{"compound": "initially bare hexagonal La2O3(0001) after adsorption of 5.8 HF per nm²", "system": "1.20 nm² supercell", "method": "HSE06//r2SCAN+rVV10", "remark": "a rebuilt layer, which a real surface needn't reach", "shift of the vacuum level from the unmodified surface (against the potential deep in the slab) [eV]": -1.53}
{"compound": "amorphous In-Ga-Zn oxide (In:Ga:Zn = 3:2:1)", "system": "In atom (with a share of the trapped electrons; neighbours O at 2.12, 2.12, 2.17 and 2.45 Å; nearest metal In at 2.90 Å; 1.69 Å from the defect) at an O vacancy with one H 2.8 Å away (charge -1; as H on metal; the missing O was bonded to 4 In; the metals nearest to the vacant site are In at 1.7 Å, In at 2.0 Å, In at 2.2 Å, In at 2.4 Å and Ga at 3.4 Å)", "method": "r²SCAN", "remark": "not checked against measurements; a learned potential made the glass; it may ionize in a larger cell; metals trap two of the electrons, and in HSE06 such forms are almost never as stable as charge +1; without the cell's charged background, about 0.2 eV higher per unit of positive charge; with the core hole its sign may differ", "initial-state In 1s binding-energy shift (relative to its element's mean in the defect-free film) [eV]": 0.01, "initial-state In 1s binding-energy shift (relative to the same atom without the defect) [eV]": 0.14}
{"compound": "Zn2SnO4 (P4122) with 12.5% of the Zn sites occupied by W (3.1×10²¹ cm⁻³)", "system": "neutral dopant in a periodic supercell, site coordinated by 6 O, undoped r2SCAN lattice parameters, site symmetry 2, without SOC", "method": "LAK on r2SCAN geometries", "remark": "not checked against measurements; the valence band edge is ill-defined", "shift on doping of the lowest level into which the valence band edge splits (majority spin) [eV]": -0.188, "spectral weight of the lowest level into which the valence band edge splits (majority spin) [%]": 24, "shift on doping of the second-lowest level into which the valence band edge splits (majority spin) [eV]": -0.145, "spectral weight of the second-lowest level into which the valence band edge splits (majority spin) [%]": 23, "shift on doping of the third-lowest level into which the valence band edge splits (majority spin) [eV]": 0.027, "spectral weight of the third-lowest level into which the valence band edge splits (majority spin) [%]": 25}
{"compound": "Cr at the Σ5 (210)[001] symmetric tilt grain boundary in fcc Rh", "system": "one solute atom per 0.81 nm²", "method": "GGA-PBEsol", "remark": "only its sign in r2SCAN was checked against measurements", "Rice-Wang change in the work of separation per solute atom (negative if embrittling) (solute left where the cleavage finds it) [eV]": 0.64}
{"compound": "a free-standing (001) film of 6 cation layers cut from antipolar orthorhombic (Pbca) Hf0.5Zr0.5O2", "system": "indexed on a 10.0 × 5.2 × 5.1 Å cell, Hf and Zr in alternate planes, bare, doped with 2 Gd for Hf and 1 O vacancy per 53 Å² cell, dopants in the outermost cation layer", "method": "r2SCAN+rVV10", "remark": "not checked against measurements; includes a lasting rearrangement of the host", "mean effective coordination number of Gd": 5.15, "mean bond length of Gd [Å]": 2.271, "mean Bader charge of Gd [e]": 2.10, "shortest distance from Gd to Gd [Å]": 4.13, "shortest distance from Gd to O vacancy [Å]": 2.36, "mean change in the bond vectors far from the dopants [Å]": 0.02}
{"compound": "amorphous Ga2O3", "system": "O atom (bonded to 3 Ga at 1.78 to 1.93 Å), defect-free, quenched sample 6", "method": "r2SCAN with semicore states", "remark": "such values missed their lab check; a learned potential made the glass", "quadrupole coupling C_Q of ¹⁷O [MHz]": 5.66}
{"compound": "amorphous In-Zn oxide (In:Zn = 2:1)", "system": "In atom (bonded to 5 O; 3.04 Å from the defect) at interstitial H (charge +1; as a hydroxyl; nearest metals In at 2.5 Å, In at 2.6 Å, Zn at 2.7 Å, In at 2.8 Å and Zn at 2.9 Å)", "method": "LAK on r2SCAN geometries", "remark": "such values missed their lab check, which had only other elements; a learned potential made the glass; the sign means little, as η is near 1", "quadrupole coupling C_Q of ¹¹⁵In [MHz]": -115}
{"compound": "gaseous Ta(SiCl3)Cl4", "system": "name: tetrachloro(trichlorosilyl)tantalum", "method": "binary-encounter-Bethe (BEB) theory on G0W0 levels//ωB97X-D3(BJ)", "remark": "not checked against measurements", "total electron-impact ionization cross section at 10 eV [Å²]": 0.0373, "total electron-impact ionization cross section at 12 eV [Å²]": 0.462, "total electron-impact ionization cross section at 15 eV [Å²]": 4.08, "total electron-impact ionization cross section at 20 eV [Å²]": 12.0, "total electron-impact ionization cross section at 30 eV [Å²]": 22.1, "total electron-impact ionization cross section at 50 eV [Å²]": 29.7}